When Zr$_3$C$_2$N (P$\bar{3}$m1) is calculated with r2SCAN, the average volume per atom is 12.8 Å^3/atom. We ran SevenNet-0 (machine-learned potential) on TaIr3Al2 (P4/mmm) (remark: without LO-TO splitting) and found that its highest phonon wavenumber at q = 0 (without LO–TO splitting) is 390 cm⁻¹. When Ni$_2$ZrSi$_2$ (I4/mmm) is calculated with LDA, the electronic DOS in a window of about ±0.2 eV centered on the Fermi energy is 0.562 states/eV per atom. When GaLuAg$_2$Se$_2$Te$_2$ (C2) is calculated with LDA (remark: doubtful: it includes the strain energy of another functional's geometry), the formation energy is -0.48 eV per atom.